Computed values

Formula & Symmetry & System & Theory & Result \\
\hline
Pb2Ge2S3Se3 & C2/m & - & GGA-PBEsol & near-Fermi-level density of states (DOS, window half-width ≈ 0.2 eV) 0.384 states/eV per atom \\
Ga2CdZn2GeO8 & Cm & -0.5% uniaxial strain along [010] & WC & hole effective mass (harmonic mean over directions) 2.188 mₑ \\